DFT results

slab model of the orthorhombic Pca21 Hf0.5Zr0.5O2 (011) surface (free-standing, 8 cation layers), polar axis c, Hf and Zr in alternate planes, with 1 × (OH⁻ added on the positive face and H⁺ added on the negative face) per 37 Å² cell; HSE06 on r2SCAN+rVV10 geometries (remark: not checked against measurements); surface energy (mean of both faces, relative to the crystal and free H2O at 0 K): 1.1 J/m2; energy relative to the bulk monoclinic (P21/c) phase and free H2O at 0 K: 382.1 meV per cation; energy of the crystal that it was cut from relative to the bulk monoclinic (P21/c) phase: 66.5 meV per cation
free-standing (111) slab of monoclinic (P21/c) HfO2 with 2 cation layers, bare; HSE06 on r2SCAN+rVV10 geometries (remark: not checked against measurements); surface energy (mean of both faces): 1.3 J/m2; energy relative to the bulk monoclinic (P21/c) phase: 1001.1 meV per cation; magnitude of the difference between its faces' vacuum levels: 0.00 eV
slab model of the orthorhombic Pca21 ZrO2 (111) surface (free-standing, 5 cation layers), polar axis c, at +3% biaxial strain, with 1 × (OH⁻ added on the positive face and H⁺ added on the negative face) per 49 Å² cell; PBEsol on r2SCAN+rVV10 geometries (remark: not checked against measurements); surface energy (mean of both faces, relative to the equally strained crystal and free H2O at 0 K): 1.0 J/m2; energy relative to the bulk monoclinic (P21/c) phase without strain and free H2O at 0 K: 435.5 meV per cation; energy of the equally strained crystal that it was cut from relative to the bulk monoclinic (P21/c) phase without strain: 118.1 meV per cation; energy change from the bare film (per pair of charges put on the faces, taking up H2O, negative if favorable): -1.472 eV